Computed values

* CuAl₂ (copper dialuminide) in I4/mcm, #140, unsupported 1.7-nm-thick nanosheet with (100) faces, made, 17 atomic planes thick, aluminum outermost on each side, initially 1.09 Å from the aluminum plane beneath: PBEsol on rescaled r²SCAN geometries (remark: not checked against measurements) formation energy per atom relative to the bulk compound at 0 K (chemical potential of excess atoms taken from aluminum metal) 0.137 eV/atom, E_excess/A_nominal at 0 K (surplus atoms vs. metallic Al) 1.29 J/m^2
* Ta (tantalum metal) in Im-3m, #229, unsupported Ø 0.63 nm nanowire with [110] axial orientation, made, 8 atoms in one repeat length: RPBE on rescaled r²SCAN geometries (remark: not checked against measurements) excess energy with respect to bulk at 0 K 1.827 eV/atom, effective surface energy γ_eff at 0 K (excess energy per nominal area) 2.49 J/m^2
* TiN (titanium mononitride) in Fm-3m, #225, unsupported 1.91-nm-thick nanosheet with (100) faces, made, 9 monolayers: PBEsol on rescaled r²SCAN geometries (remark: not checked against measurements) excess energy with respect to bulk at 0 K 0.091 eV/atom, effective surface energy γ_eff at 0 K (excess energy per nominal area) 1.48 J/m^2
* WSi2 in I4/mmm, free-standing 0.45 nm thick (110) film, 2 atomic layers: DFT-r2SCAN (remark: not checked against measurements) excess energy with respect to bulk at 0 K 0.874 eV/atom, effective surface energy γ_eff at 0 K (excess energy per nominal area) 2.37 J/m^2
* WC (tungsten monocarbide) in P-6m2, #187, unsupported 0.51-nm-thick nanosheet with (10-10) faces, made, asymmetric slab of 4 atomic layers, C-terminated top surface: DFT-r2SCAN (remark: not checked against measurements; magnetic here, unlike the bulk, perhaps spuriously) excess energy with respect to bulk at 0 K 1.018 eV/atom, effective surface energy γ_eff at 0 K (excess energy per nominal area) 3.94 J/m^2
* Al (aluminium) in Fm-3m, #225, unsupported Ø 0.75 nm nanowire with [111] axial orientation, made, 19 atoms in one repeat length: PBEsol on rescaled r²SCAN geometries (remark: not checked against measurements) excess energy with respect to bulk at 0 K 0.679 eV/atom, effective surface energy γ_eff at 0 K (excess energy per nominal area) 1.26 J/m^2
* TiAl in P4/mmm, free-standing 0.46 nm thick (111) film, indices of the four-atom cell, 2 atomic layers: DFT-r2SCAN (remark: not checked against measurements; magnetic here, unlike the bulk, perhaps spuriously) excess energy with respect to bulk at 0 K 0.737 eV/atom, effective surface energy γ_eff at 0 K (excess energy per nominal area) 1.70 J/m^2
* Al₃Sc (scandium trialuminide) in Pm-3m, #221, unsupported 0.43-nm-thick nanosheet with (110) faces, made, 3 atomic layers, symmetric Al termination: PBEsol on rescaled r²SCAN geometries (remark: not checked against measurements) formation energy per atom relative to the bulk compound at 0 K (chemical potential of excess atoms taken from aluminum metal) 0.691 eV/atom, E_excess/A_nominal at 0 K (surplus atoms vs. metallic Al) 1.41 J/m^2
* TiSi₂ (titanium disilicide) in Fddd, #70, unsupported Ø 1 nm nanowire with [001] axial orientation, made, axes chosen so that a < b < c, 48-atom Ti₁₆Si₃₂ repeat unit: PBEsol on rescaled r²SCAN geometries (remark: not checked against measurements; partly reconstructed from the ideal cut) excess energy with respect to bulk at 0 K 0.750 eV/atom, effective surface energy γ_eff at 0 K (excess energy per nominal area) 2.17 J/m^2
* Rh (metallic rhodium) in Fm-3m, #225, unsupported 3.04-nm-thick nanosheet with (100) faces, made, 16 monolayers: PBEsol on rescaled r²SCAN geometries (remark: not checked against measurements) excess energy with respect to bulk at 0 K 0.156 eV/atom, effective surface energy γ_eff at 0 K (excess energy per nominal area) 2.79 J/m^2
* Co (cobalt metal) in Fm-3m, #225, unsupported 0.69-nm-thick nanosheet with (100) faces, made, 4 monolayers: r²SCAN on rescaled PBEsol geometries (remark: not checked against measurements) excess energy with respect to bulk at 0 K 0.474 eV/atom, effective surface energy γ_eff at 0 K (excess energy per nominal area) 2.46 J/m^2
* CoSi₂ (cobalt disilicide) in Fm-3m, #225, unsupported Ø 0.42 nm nanowire with [100] axial orientation, made, 6 atoms per unit cell, composition Co₂Si₄: RPBE on rescaled r²SCAN geometries (remark: not checked against measurements) excess energy with respect to bulk at 0 K 1.412 eV/atom, effective surface energy γ_eff at 0 K (excess energy per nominal area) 1.87 J/m^2
* Nb (niobium metal) in Im-3m, #229, unsupported 0.7-nm-thick nanosheet with (110) faces, made, 3 monolayers: DFT-r2SCAN (remark: not checked against measurements) excess energy with respect to bulk at 0 K 0.718 eV/atom, effective surface energy γ_eff at 0 K (excess energy per nominal area) 2.21 J/m^2
* NiAl (nickel monoaluminide) in Pm-3m, #221, unsupported Ø 0.79 nm nanowire with [100] axial orientation, made, 12 atoms per unit cell, composition Al₆Ni₆: DFT-r2SCAN (remark: not checked against measurements; magnetic here, unlike the bulk, perhaps spuriously) excess energy with respect to bulk at 0 K 0.848 eV/atom, effective surface energy γ_eff at 0 K (excess energy per nominal area) 2.29 J/m^2
* PtSi (platinum monosilicide) in Pnma, #62, unsupported 1.19-nm-thick nanosheet with (001) faces, made, 16-atomic-layer slab, Si-terminated on both sides, unrelaxed spacing of 0.66 Å to the subsurface Pt layer: DFT-r2SCAN (remark: not checked against measurements) excess energy with respect to bulk at 0 K 0.252 eV/atom, effective surface energy γ_eff at 0 K (excess energy per nominal area) 1.59 J/m^2
* TaP (tantalum monophosphide) in I4₁md, #109, unsupported 1.74-nm-thick nanosheet with (112) faces, made, asymmetric slab of 16 atomic layers, Ta-terminated top surface: PBEsol on rescaled r²SCAN geometries (remark: not checked against measurements) excess energy with respect to bulk at 0 K 0.285 eV/atom, effective surface energy γ_eff at 0 K (excess energy per nominal area) 2.55 J/m^2
* Os (osmium) in P6₃/mmc, #194, unsupported Ø 0.46 nm nanowire with [0001] axial orientation, made, 5 atoms in one repeat length: PBEsol on rescaled r²SCAN geometries (remark: not checked against measurements; the relaxation wasn't fully converged) excess energy with respect to bulk at 0 K 3.210 eV/atom, effective surface energy γ_eff at 0 K (excess energy per nominal area) 4.19 J/m^2
* Ir in Fm-3m, free-standing 0.57 nm diameter [111] nanowire, 12 atoms per repeat: DFT-r2SCAN (remark: not checked against measurements; magnetic here, unlike the bulk, perhaps spuriously) excess energy with respect to bulk at 0 K 2.021 eV/atom, effective surface energy γ_eff at 0 K (excess energy per nominal area) 3.24 J/m^2
* RhAl (rhodium aluminide) in Pm-3m, #221, unsupported 0.84-nm-thick nanosheet with (110) faces, made, 4 monolayers: DFT-r2SCAN (remark: not checked against measurements) excess energy with respect to bulk at 0 K 0.398 eV/atom, effective surface energy γ_eff at 0 K (excess energy per nominal area) 2.04 J/m^2
* Pt in Fm-3m, free-standing 0.68 nm thick (111) film, 3 atomic layers: DFT-PBEsol (remark: not checked against measurements) excess energy with respect to bulk at 0 K 0.526 eV/atom, effective surface energy γ_eff at 0 K (excess energy per nominal area) 1.90 J/m^2